Calculated properties

HISS + one-dimensional multiphonon theory with HSE06 coupling run on monoclinic ZrO2 (P21/c), Sr on Zr's site, net spin 1 μB at charge +1 and 0 μB at charge 0 (remark: the same atoms are lower as another defect; the host also self-traps holes; near or past the s-wave limit, so it only shows fast capture; such values missed their lab check badly, and real capture can be far faster) finished: σp(T = 300 K) for direct multiphonon capture of a hole at a defect of charge 0 = 1.9e-14 cm²
PBEsol on r²SCAN+rVV10 geometries run on ferroelectric Pca2_1 Hf0.5Zr0.5O2(001) film sandwiched between W(110) electrodes under short-circuit conditions, 8 cation planes thick, ordered alloy, bcc W strained to fit the film, abrupt single-domain model, polarization counted from cubic fluorite, with Ti in place of all the outermost cations at its top interface, polarized away from the top interface (remark: not checked against measurements) finished: out-of-plane internal field E_int in the film (positive if parallel to the polarization) = 1.3 MV/cm
LAK on r²SCAN geometries run on Ga2O3 in the amorphous state, O atom (bonded to 3 Ga; 2.90 Å from the defect) at interstitial H (charge +1; as a hydroxyl; nearest metals Ga at 2.4 Å, Ga at 2.4 Å, Ga at 2.8 Å, Ga at 3.0 Å and Ga at 3.3 Å) (remark: such values missed their lab check; a learned potential made the glass) finished: ¹⁷O QCC (C_Q) = 4.73 MHz
DFT (r2SCAN) run on amorphous InGaO_x (In/Ga = 2/1), Ga atom (with a share of the trapped electrons; neighbours O at 1.84, 1.86 and 1.94 Å; nearest metal In at 2.58 Å; 1.94 Å from the defect) at an O vacancy holding one H (charge -1; as H on metal; the missing O was bonded to 2 In and 2 Ga; nearest metals In at 1.9 Å, Ga at 1.9 Å, Ga at 2.1 Å, In at 2.6 Å and Ga at 3.5 Å) (remark: a learned potential made the glass; metals trap two of the electrons, and in HSE06 such forms are almost never as stable as charge +1) finished: change in atomic-sphere s occupancy Δns (same atom, with the defect minus without) = 0.08